Formula; Symmetry; System; Theory; Remark; Fermi contact term for ⁶⁹Ga [MHz]; Anisotropic part (A∥ − a_iso)/2 of the ⁶⁹Ga hyperfine interaction [MHz]
wurtzite GaN; P63mc; Mg on Ga's site next to Mn on Ga's site, charge -1, spin 2, about Cs symmetry, nucleus: Ga with 4 N at 1.95 to 1.96 Å, 3.17 Å from the atom with the most spin, mean of 2 alike; PBEsol on HSE06 geometries; the isotropic part lacks core polarization; 12.4; 0.72
beta-Ga2O3; C2/m, monoclinic; complex of a F dopant on an O site and a Ca dopant on a Ga site, charge +1, spin 1/2, on the O site with 3 Ga at a mean 1.91 Å and the Ga site with 6 O at a mean 2.00 Å, about C1 symmetry, nucleus: Ga with 6 O at 1.93 to 2.07 Å, 2.07 Å from the atom with the most spin; HSE; the isotropic part lacks core polarization; -43.3; -0.53